DFT results

K₂Th₂S₅ (Cmce) by r2SCAN+rVV10 => energy above hull 22 meV/atom, cohesive energy 5.40 eV/atom, density 4.97 g/cm³, formation energy with spin-orbit coupling -2.077 eV/atom
LaPtZn (P6̄m2) by r2SCAN meta-GGA => interband ε2 (0.5 eV) 48, interband ε2 (0.75 eV) 46, interband ε2 (1 eV) 54, interband ε2 (1.25 eV) 31, interband ε2 (1.5 eV) 23, interband ε2 (2 eV) 9.9